Simulation summary

the Mn cluster of 2 atoms on β-Si3N4(10-10) carrying 4.5 NH2/nm² and 4.5 NH/nm² (lowest form found, unreacted with the surface) was studied in HSE06+D3(BJ)//r2SCAN+rVV10 (remark: the same calculation in r2SCAN+rVV10 missed its lab check), where its energy per atom to break the cluster up completely into isolated adatoms on the surface equals 0.23 eV, its adatom detachment energy (one atom, final state an isolated adatom) equals 0.47 eV and its per-atom atomisation energy of the adsorbed cluster into gas-phase atoms, leaving the clean slab equals 0.85 eV.

Within PBEsol, a cluster of 5 Fe atoms on Si(111) with each top Si atom bonded to one CH3 (lowest form found, unreacted with the surface) (remark: the same calculation in r2SCAN+rVV10 missed its lab check; may include a change of the surface itself; an atom lies within the surface; the lowest form lies wholly beneath the top layer; a cluster reacted with the surface in this method; the flat form isn't level) is found to have an energy per atom to break the cluster up completely into isolated adatoms on the surface of 0.66 eV, an adatom detachment energy (one atom, final state an isolated adatom) of 1.21 eV, a formation energy per atom relative to the bulk metal of 0.66 eV, a per-atom atomisation energy of the adsorbed cluster into gas-phase atoms, leaving the clean slab of 5.00 eV and a fragmentation energy, N → 3 + 2 atoms, both fragments adsorbed of 2.12 eV.

Within r2SCAN+rVV10, In_2 on hydroxylated monoclinic HfO2(-111), terminal OH density 2.3 nm⁻², bridging OH density 2.3 nm⁻² (lowest form found, unreacted with the surface) (remark: this method missed its lab check) is found to have an energy per atom to break the cluster up completely into isolated adatoms on the surface of 0.12 eV, an adatom detachment energy (one atom, final state an isolated adatom) of 0.24 eV and a per-atom atomisation energy of the adsorbed cluster into gas-phase atoms, leaving the clean slab of 1.73 eV.

a 3-atom Mn cluster on TiN(111), with a full layer of O in the places of the next N (lowest form found, unreacted with the surface) was studied in PBEsol (remark: the same calculation in r2SCAN+rVV10 missed its lab check; an idealized termination), where its energy per atom to break the cluster up completely into isolated adatoms on the surface equals -0.18 eV, its adatom detachment energy (one atom, final state an isolated adatom) equals -0.02 eV and its per-atom atomisation energy of the adsorbed cluster into gas-phase atoms, leaving the clean slab equals 2.84 eV.